Compound & Space group & System & Theory & Result \\
\hline
Sc2ZrGaN & P4/mmm & - & r2SCAN & density of states within about 0.4 eV of the Fermi level 0.497 states/eV per atom \\
PtPd$_2$Ag$_6$ & C2/m & point defect Au$_\text{Ag}$ (next to 8 Ag, 1 Pd and 3 Pt), 16.7% Au doping & r²SCAN+SOC & density of states within about 0.4 eV of the Fermi level 0.314 states/eV per atom \\
Pd$_3$Ni$_7$ & P$\bar{6}$m2 & - & PBEsol+SOC & density of states within about 0.4 eV of the Fermi level 1.656 states/eV per atom; largest spin moment on one atom 0.743 μB; largest orbital moment on one atom, in size 0.067 μB \\
NiSi & Pmmn & Fe substituting for Ni, 1 in 16 & HSE06 & density of states within about 0.4 eV of the Fermi level 0.162 states/eV per atom \\
Hf$_3$TaPt$_4$Si$_4$ & Pm & - & r2SCAN & density of states within about 0.4 eV of the Fermi level 0.359 states/eV per atom; energy of mixing from HfPtSi and TaPtSi in the Pnma structure 5.324 meV/atom \\
alpha-Sr2VO4 & I4/mmm & Sb substituting for V, 1 in 5 & r²SCAN+rVV10 & density of states within about 0.4 eV of the Fermi level 0.151 states/eV per atom; spin polarisation near the Fermi level 99.27 %; net spin moment of the cell 5 μB; largest spin moment on one atom 1.018 μB \\
Ti6Cd2P & P-62m & - & r2SCAN & density of states within about 0.4 eV of the Fermi level 1.237 states/eV per atom \\
Sc$_2$PAs & R$\bar{3}$m & point defect Se$_\text{P}$, 1-in-13 replacement & optPBE-vdW & density of states within about 0.4 eV of the Fermi level 0.150 states/eV per atom \\
ScTe & P63/mmc & Zr substituting for Sc, 1 in 16 & r2SCAN & density of states within about 0.4 eV of the Fermi level 0.697 states/eV per atom \\
Ta$_2$GaC MAX phase & P6$_3$/mmc & - & PBEsol & density of states within about 0.4 eV of the Fermi level 0.345 states/eV per atom \\
SrCaIr$_2$Si$_2$ & P4mm & neutral point defect Ca$_\text{Sr}$, 24 atoms/cell & HSE06 & density of states within about 0.4 eV of the Fermi level 0.387 states/eV per atom \\
SnGe$_8$C & Cm & neutral point defect Ge$_\text{i}$, 30 atoms/cell & BEEF-vdW & density of states within about 0.4 eV of the Fermi level 0.189 states/eV per atom \\
Hf$_4$VC$_5$ & R$\bar{3}$m & neutral point defect v$_\text{C}$ (site 1 of 3), 30 atoms/cell & r²SCAN+SOC & density of states within about 0.4 eV of the Fermi level 0.218 states/eV per atom \\
MoNi$_2$Si$_3$ & Pmc2$_1$ & neutral point defect V$_\text{Ni}$ (next to 3 Mo, 2 Ni and 5 Si), 24 atoms/cell & AM05 & density of states within about 0.4 eV of the Fermi level 0.306 states/eV per atom \\
Y$_3$CuAl$_3$Ge$_2$ & P31m & neutral point defect V$_\text{Y}$, 27 atoms/cell & LDA & density of states within about 0.4 eV of the Fermi level 0.419 states/eV per atom \\
Ti$_2$VSi$_2$Ge & Cmmm & - & r2SCAN & density of states within about 0.4 eV of the Fermi level 0.607 states/eV per atom \\